r2SCAN on PBEsol geometries run on Ru in P6₃/mmc, #194, randomly distributed Zr_Ru substitutional defects, concentration of 3.1 per 100 host sites finished: approximate percentage of the projected density of states at E_F on Ru atoms = 99 %, approximate percentage of the projected density of states at E_F on Zr atoms = 1 %